V2GaGe in P6_3/mmc; AM05; V/N 15.2 Å³/atom
HgTl2PbBr4 in C2/m, -1.5% biaxial strain in the (100) plane; r²SCAN; V/N 34.3 Å³/atom
bcc molybdenum; PBEsol+SOC; average DOS within approximately ±0.2 eV of the Fermi level 0.617 states/eV per atom; ⟨vF⟩ 7.968 10⁵ m/s
Ba3Mg2Cu2Bi4 in P-3m1; GGA-PBEsol; V/N 31.2 Å³/atom